{"formula": "V_O + 2 F near the a-Al2O3/a-InGaZnO4 interface", "case": "z = 0.7 Å into amorphous InGaZnO4, with z = 0 at interface 2", "xc": "DFT-r2SCAN", "remark": "one site in one model; a lower structure may be missing; includes a wider rearrangement of the stack; not checked against measurements", "binding energy (positive if bound) relative to 2 separate atoms of interstitial F 6.3 Å into the amorphous InGaZnO4 (Fermi level at the CBM of amorphous InGaZnO4) [eV]": 2.54}